Computed values

Within r²SCAN molecular dynamics, the recoil ejection of P from the surface of clean (110) surface of InP (kick 50° from the outward normal at a random open azimuth to the P atom, which has 3 P-In bonds to the surface and lies 0.01 Å below the highest atom, 1.47 nm² cell at 0 K, one trajectory after a recoil of 6.967 eV) is found to have a pull-back force on P at 127.93 fs of 0.33 eV/Å.